Task: estimate the r²SCAN ΔSCF on r²SCAN+rVV10 geometries result for a surface O atom (bonded to 2 La, and to Hf of the adsorbate; accepting an H bond from O; 0.1 Å above the adsorbate-free surface's top heavy atom) beside the adsorbed product of the step O-H* + O-Hf(C5H5)(NMe2)2* → (O)2Hf(C5H5)(NMe2)* + HNMe2 (earlier: HfCp(NMe2)3 binds at O-H and loses NMe2 as HNMe2) on hydroxylated hexagonal La2O3(0001) with a surface OH concentration of 10.0 × 10¹⁴ cm⁻² (adsorption density 0.83 nm⁻²) (remark: its lab check passed, but had no case like this; one of several forms of this termination; the surface is metastable, as it has a lower form; the substrate's O line converged slowly; the product may have lower forms).
Answer: O 1s initial-state shift vs. the substrate line 0.71 eV

Q: What does r²SCAN ΔSCF on r²SCAN+rVV10 geometries give for an O atom (bonded to C, and to Hf of the surface; O-C 1.17 Å, O-surface Hf 2.45 Å; one of 2 alike) of intact adsorbed dicobalt hexacarbonyl tert-butylacetylene on HfO2(-111) (monoclinic, clean surface) (adsorption density 0.76 nm⁻²) (remark: not checked against measurements; at best metastable, as a reacted form is lower)?
A: The initial-state part of the O 1s shift (relative to O bonded to C in gaseous CCTBA) is 0.15 eV.